Computed values

gaseous WBr2⁺, quartet, cation of: tungsten dibromide by ωB97X-D3(BJ) => distance from central W to ligand Br 2.309 Å, ∠Br–W–Br 145 °